With r²SCAN+rVV10, we obtain for NbMoCr3C2 (Cm, #8) (ε_[001] = +2%, uniaxial) a total energy per atom referenced to zero strain of 2.441 meV per atom and an applied uniaxial stress (σ > 0 for tension) of 3.990 GPa.
With DFT-r2SCAN, we obtain for Ru5NiSi6 (C2/m, #12) an electronic density of states near the Fermi level (within about 0.4 eV) of 0.416 states/eV per atom.
With DFT-PBEsol, we obtain for Ni4In3Sn2Sb (P3m1) an atomic volume of 18 Å³ per atom.
Calculations on In5AlAs4Sb2 (P3m1) with PET-OMAD-S (machine-learned potential) yield an atomic volume of 29 Å³ per atom.
Calculations on CdI2-type NiO2 with r²SCAN+D3(BJ) yield an atomic volume of 10 Å³ per atom.
With DFT-PBEsol, we obtain for ordered In0.5Ga0.5N (Pmc21, #26) an atomic volume of 13 Å³ per atom.
With DFT-PBEsol, we obtain for ZnH2 (Pbcn) a ρ_calc of 4.506 g/cm³, an average distance from each atom to its closest neighbor of 1.774 angstrom, a cell length a of 4.174 angstrom, a cell length b of 5.224 angstrom, a c lattice constant of 4.556 angstrom and a mean bond length between the Zn site and its 6 nearest neighbours of 1.832 angstrom.
Calculations on ordered InAs0.375Sb0.625 (C222, #21) (ε_[100] = -2.4%, uniaxial) with OFR2 yield an electronic density of states near the Fermi level (within about 0.4 eV) of 0.432 states/eV per atom.
Calculations on V2Sn3S6Se4 (P3m1) with rev-vdW-DF2 yield a ΔHf of -0.5 eV atom⁻¹.
Calculations on La3YIn4 (P4/mmm) (+1.5% uniaxial strain along [100]) with DFT-PBEsol yield an atomic volume of 29 Å³ per atom.
With PBEsol+DMFT, we obtain for Co4Pd4PtRu4 (I4/m, #87) a maximum dynamically screened moment of a d shell in the paramagnetic state of 0.993 Bohr magnetons, a max. d-shell μ_inst of 1.712 Bohr magnetons and a mass enhancement m*/m of 2.053.
With DFT-r2SCAN, we obtain for Mg3Cd3S4Se2 (P3m1, #156) a frequency of the lowest Γ-point optical mode (negative values denote imaginary frequencies) of 26.66 cm^-1.